1. the gas-phase abstraction Ga(C2H5)3 + O → Ga(CH3CH)(C2H5)2 + OH: transition-state theory with Eckart tunneling on r2SCAN-D4//ωB97X-D3(BJ) (remark: in ωB97M-V at 300 °C it's limited by collisions, so only an upper bound; overstated, as the saddle lies below the reactants; the pair may be trapped as a complex) log10 of the rate constant in cm³ molecule⁻¹ s⁻¹ (100 °C, high-pressure limit) -9.2, log10 of the rate constant in cm³ molecule⁻¹ s⁻¹ (200 °C, high-pressure limit) -9.2, log10 of the rate constant in cm³ molecule⁻¹ s⁻¹ (300 °C, high-pressure limit) -9.1, log10 of the rate constant in cm³ molecule⁻¹ s⁻¹ (400 °C, high-pressure limit) -9.1
2. abstraction reaction ZrF₄ + GeH₃ → ZrF₃ + GeH₃F in the gas phase: transition-state theory with Eckart tunneling on PW6B95-D3(BJ)//ωB97X-D3(BJ) (remark: not checked against measurements) log10 of the rate constant in cm³ molecule⁻¹ s⁻¹ (100 °C, high-pressure limit) -25.2, log10 of the rate constant in cm³ molecule⁻¹ s⁻¹ (200 °C, high-pressure limit) -22.0, log10 of the rate constant in cm³ molecule⁻¹ s⁻¹ (300 °C, high-pressure limit) -20.3, log10 of the rate constant in cm³ molecule⁻¹ s⁻¹ (400 °C, high-pressure limit) -19.1
3. gas-phase ligand exchange AlH(CH3)2 + Si(CH3)3(N(CH3)2) → AlH(N(CH3)2)(CH3) + Si(CH3)4: transition-state theory with Eckart tunneling on ωB97M-V//ωB97X-D3(BJ) (remark: not checked against measurements) log10 of the rate constant in cm³ molecule⁻¹ s⁻¹ (100 °C, high-pressure limit) -26.3, log10 of the rate constant in cm³ molecule⁻¹ s⁻¹ (200 °C, high-pressure limit) -24.4, log10 of the rate constant in cm³ molecule⁻¹ s⁻¹ (300 °C, high-pressure limit) -23.1, log10 of the rate constant in cm³ molecule⁻¹ s⁻¹ (400 °C, high-pressure limit) -22.2
4. gas-phase ligand exchange between TiHBr₃ and SiH₄ to form TiH₂Br₂ and SiH₃Br: transition-state theory with Eckart tunneling on ωB97M-V//ωB97X-D3(BJ) (remark: not checked against measurements) log10 of the rate constant in cm³ molecule⁻¹ s⁻¹ (100 °C, high-pressure limit) -26.6, log10 of the rate constant in cm³ molecule⁻¹ s⁻¹ (200 °C, high-pressure limit) -23.7, log10 of the rate constant in cm³ molecule⁻¹ s⁻¹ (300 °C, high-pressure limit) -21.8, log10 of the rate constant in cm³ molecule⁻¹ s⁻¹ (400 °C, high-pressure limit) -20.5
5. homogeneous gas-phase protolytic reaction between SiH₂Cl₂ and PH₃ producing PH₂SiH₂Cl and HCl: transition-state theory with Eckart tunneling on PBE0-D3(BJ)//ωB97X-D3(BJ) (remark: the same calculation in ωB97M-V missed its lab check on rates) log10 of the rate constant in cm³ molecule⁻¹ s⁻¹ (100 °C, high-pressure limit) -30.7, log10 of the rate constant in cm³ molecule⁻¹ s⁻¹ (200 °C, high-pressure limit) -26.9, log10 of the rate constant in cm³ molecule⁻¹ s⁻¹ (300 °C, high-pressure limit) -24.4, log10 of the rate constant in cm³ molecule⁻¹ s⁻¹ (400 °C, high-pressure limit) -22.6
6. homogeneous gas-phase protolytic reaction between GeH₄ and CH₃C(O)OH producing GeH₃OC(CH₃)(O) and H₂: transition-state theory with Eckart tunneling on ωB97M-V//ωB97X-D3(BJ) (remark: this method missed its lab check on rates) log10 of the rate constant in cm³ molecule⁻¹ s⁻¹ (100 °C, high-pressure limit) -34.2, log10 of the rate constant in cm³ molecule⁻¹ s⁻¹ (200 °C, high-pressure limit) -29.7, log10 of the rate constant in cm³ molecule⁻¹ s⁻¹ (300 °C, high-pressure limit) -26.8, log10 of the rate constant in cm³ molecule⁻¹ s⁻¹ (400 °C, high-pressure limit) -24.7
7. homogeneous gas-phase protolytic reaction between WO₂Cl₂ and H₂O₂ producing WO₂(OOH)Cl and HCl: transition-state theory with Eckart tunneling on CCSD(T)//ωB97X-D3(BJ) (remark: the same calculation in ωB97M-V missed its lab check on rates; its basis overbinds saddles with such heavy atoms, so the barrier is probably too low) log10 of the rate constant in cm³ molecule⁻¹ s⁻¹ (100 °C, high-pressure limit) -19.7, log10 of the rate constant in cm³ molecule⁻¹ s⁻¹ (200 °C, high-pressure limit) -18.7, log10 of the rate constant in cm³ molecule⁻¹ s⁻¹ (300 °C, high-pressure limit) -17.9, log10 of the rate constant in cm³ molecule⁻¹ s⁻¹ (400 °C, high-pressure limit) -17.4
8. gas-phase abstraction Al(CH3CH(CH3)O)(CH3)2 + H → Al(CH3CH(CH3)O)(CH2)(CH3) + H2: transition-state theory with Eckart tunneling on CCSD(T)//ωB97X-D3(BJ) (remark: this method's rates of abstraction were about tenfold off measurements) log10 of the rate constant in cm³ molecule⁻¹ s⁻¹ (100 °C, high-pressure limit) -15.3, log10 of the rate constant in cm³ molecule⁻¹ s⁻¹ (200 °C, high-pressure limit) -14.4, log10 of the rate constant in cm³ molecule⁻¹ s⁻¹ (300 °C, high-pressure limit) -13.8, log10 of the rate constant in cm³ molecule⁻¹ s⁻¹ (400 °C, high-pressure limit) -13.4
9. the gas-phase protolysis AlH(CH3)2 + (CH3)3CNH2 → Al((CH3)3CNH)(CH3)2 + H2: transition-state theory with Eckart tunneling on CCSD(T)//ωB97X-D3(BJ) (remark: the same calculation in ωB97M-V missed its lab check on rates) log10 of the rate constant in cm³ molecule⁻¹ s⁻¹ (100 °C, high-pressure limit) -15.9, log10 of the rate constant in cm³ molecule⁻¹ s⁻¹ (200 °C, high-pressure limit) -15.8, log10 of the rate constant in cm³ molecule⁻¹ s⁻¹ (300 °C, high-pressure limit) -15.7, log10 of the rate constant in cm³ molecule⁻¹ s⁻¹ (400 °C, high-pressure limit) -15.5
10. gas-phase silylation MoH2(EtCp)2 + SiH4 → MoH2(EtCp)(SiH3) + EtCpH, EtCpH: 1-ethylcyclopentadiene: transition-state theory with Eckart tunneling on PBE0-D3(BJ)//ωB97X-D3(BJ) (remark: not checked against measurements; part of the path wasn't followed, so the barrier may be higher; needs a change of spin, so may be far slower) log10 of the rate constant in cm³ molecule⁻¹ s⁻¹ (100 °C, singlet path, high-pressure limit) -40.3, log10 of the rate constant in cm³ molecule⁻¹ s⁻¹ (200 °C, singlet path, high-pressure limit) -32.8, log10 of the rate constant in cm³ molecule⁻¹ s⁻¹ (300 °C, singlet path, high-pressure limit) -28.1, log10 of the rate constant in cm³ molecule⁻¹ s⁻¹ (400 °C, singlet path, high-pressure limit) -25.4
11. gas-phase ligand exchange SiH(N(CH3)2)3 + Zn(C2H5)2 → SiH(CH2CH3)(N(CH3)2)2 + Zn(N(CH3)2)(C2H5): transition-state theory with Eckart tunneling on PW6B95-D3(BJ)//ωB97X-D3(BJ) (remark: not checked against measurements) log10 of the rate constant in cm³ molecule⁻¹ s⁻¹ (100 °C, high-pressure limit) -28.8, log10 of the rate constant in cm³ molecule⁻¹ s⁻¹ (200 °C, high-pressure limit) -26.4, log10 of the rate constant in cm³ molecule⁻¹ s⁻¹ (300 °C, high-pressure limit) -24.7, log10 of the rate constant in cm³ molecule⁻¹ s⁻¹ (400 °C, high-pressure limit) -23.6
12. gas-phase oxidative addition Ru(C2H5)Cp(CO) + PH3 → RuH(C2H5)(PH2)Cp(CO): transition-state theory with Eckart tunneling on PBE0-D3(BJ)//ωB97X-D3(BJ) (remark: the same calculation in ωB97M-V missed its lab check on rates; overstated, as the saddle lies below the reactants; may be far slower at low pressure) log10 of the rate constant in cm³ molecule⁻¹ s⁻¹ (100 °C, high-pressure limit) -13.7, log10 of the rate constant in cm³ molecule⁻¹ s⁻¹ (200 °C, high-pressure limit) -13.7, log10 of the rate constant in cm³ molecule⁻¹ s⁻¹ (300 °C, high-pressure limit) -13.6, log10 of the rate constant in cm³ molecule⁻¹ s⁻¹ (400 °C, high-pressure limit) -13.5